DFT results

monoclinic β-Ga$_2$O$_3$ (C2/m) with 4.17% of the Ga atoms replaced by Se (1.6×10²¹ cm⁻³), ordered array of neutral impurities, 4 nearest-neighbor O, pure host's r2SCAN lattice, local symmetry C$_s$, spin-orbit coupling neglected by HSE06 on r²SCAN geometries (remark: not checked against measurements; another form is close in energy, and other methods may prefer it) → mean energy of the minority-spin Se p level in the conduction band (above the valence band edge) 6.16 eV, bottom of the minority-spin Se p level in the conduction band (above the valence band edge) 5.79 eV, top of the minority-spin Se p level in the conduction band (above the valence band edge) 6.46 eV, filling of the minority-spin Se p level in the conduction band 0.0 %, share on Se of the minority-spin Se p level in the conduction band 39 %